cubic Co4AgNb (F-43m), with the lattice vectors of NbAgCu4; HSE; mean density of states in a window of roughly ±0.2 eV centred on E_F: 0.699 states/eV per atom; spin polarization P close to the Fermi level: -40.74 %; max. atomic spin moment m_s: 1.960 μ_B
orthorhombic ordered Ta0.5Nb0.5Mo4 (Cmmm), (001) biaxial strain, ε = +2%; r²SCAN (remark: doubtful); mean density of states in a window of roughly ±0.2 eV centred on E_F: 0.461 states/eV per atom; energy relative to the unstrained structure: 13.99 meV atom⁻¹
Ca3AlN3 (P4/mmm), +2% uniaxial strain along [001], other dimensions held; HSE; mean density of states in a window of roughly ±0.2 eV centred on E_F: 0.128 states/eV per atom; energy relative to the unstrained structure: 2.991 meV atom⁻¹; uniaxial tensile stress (negative in compression): 2.876 GPa
rhombohedral VSe2 (R3m), at 3 GPa; r²SCAN; mean density of states in a window of roughly ±0.2 eV centred on E_F: 0.210 states/eV per atom; average Fermi velocity: 1.688 10⁵ m/s; spin polarization P close to the Fermi level: -54.31 %; max. atomic spin moment m_s: 1.027 μ_B
rhombohedral Nb2ZrC2 (R-3m), with the lattice vectors of TaNb2C2; BEEF-vdW; mean density of states in a window of roughly ±0.2 eV centred on E_F: 0.288 states/eV per atom
kotulskite (PdTe) (P63/mmc); N12; mean density of states in a window of roughly ±0.2 eV centred on E_F: 0.507 states/eV per atom; average Fermi velocity: 5.898 10⁵ m/s
cubic Ir4ScSr (F-43m), with the lattice vectors of SrYIr4; r2SCAN-L; mean density of states in a window of roughly ±0.2 eV centred on E_F: 0.925 states/eV per atom
RhZnSn (F-43m); r²SCAN; mean density of states in a window of roughly ±0.2 eV centred on E_F: 0.480 states/eV per atom; average Fermi velocity: 8.790 10⁵ m/s; directionally averaged bare plasma frequency: 7.510 eV; direction-averaged ρλ: 8.359 10⁻¹⁶ Ω m²
orthorhombic Hf4CN3 (Pmmm); HSE; mean density of states in a window of roughly ±0.2 eV centred on E_F: 0.239 states/eV per atom; Hill shear modulus: 193.8 GPa; isotropic Young's modulus in the Voigt–Reuss–Hill (VRH) scheme: 470.9 GPa; polycrystalline Poisson's ratio ν (Hill average): 0.215; speed of sound (longitudinal, polycrystalline): 6.284 km/s; speed of sound (shear waves, polycrystal): 3.787 km/s
orthorhombic ordered W0.5Mo0.5Si0.5Ge1.5 (Amm2); GGA-PBEsol; mean density of states in a window of roughly ±0.2 eV centred on E_F: 0.196 states/eV per atom; Hill shear modulus: 160.0 GPa; isotropic Young's modulus in the Voigt–Reuss–Hill (VRH) scheme: 377.1 GPa; directionally averaged bare plasma frequency: 2.448 eV; direction-averaged ρλ: 50.38 10⁻¹⁶ Ω m²; polycrystalline Poisson's ratio ν (Hill average): 0.178
tetragonal AlRu (I41/amd), with the lattice vectors of RuPt; HSE; mean density of states in a window of roughly ±0.2 eV centred on E_F: 0.813 states/eV per atom; average Fermi velocity: 3.518 10⁵ m/s
monoclinic WP2 (C2/m), +3% strain applied along the [100] axis; LDA; mean density of states in a window of roughly ±0.2 eV centred on E_F: 0.323 states/eV per atom
tetragonal PtScMg (I4mm), with the lattice vectors of MgScNi; optPBE-vdW; mean density of states in a window of roughly ±0.2 eV centred on E_F: 0.610 states/eV per atom; average Fermi velocity: 4.708 10⁵ m/s; directionally averaged bare plasma frequency: 4.890 eV; in-plane Drude plasma frequency: 4.697 eV; unscreened plasma frequency along c: 5.253 eV; direction-averaged ρλ: 11.75 10⁻¹⁶ Ω m²
ZrTaGe2Si2 (C2/m); HSE; mean density of states in a window of roughly ±0.2 eV centred on E_F: 0.360 states/eV per atom
orthorhombic Ta3CN2 (Amm2); GGA-PBEsol; mean density of states in a window of roughly ±0.2 eV centred on E_F: 0.222 states/eV per atom; directionally averaged bare plasma frequency: 3.740 eV; direction-averaged ρλ: 19.56 10⁻¹⁶ Ω m²
trigonal SiRu2O6 (P-31m); PBEsol+SOC; mean density of states in a window of roughly ±0.2 eV centred on E_F: 0.671 states/eV per atom; max. atomic spin moment m_s: 0.377 μ_B; maximum absolute local orbital moment: 0.014 μ_B